1. Co3Ir2Si10 (No. 166), -1.6% isotropic strain within the (010) plane: DFT-r2SCAN density of states within about 0.4 eV of the Fermi level 0.299 states/eV per atom, energy relative to the unstrained cell 6.910 meV/atom, mean in-plane stress, positive in tension -5.104 GPa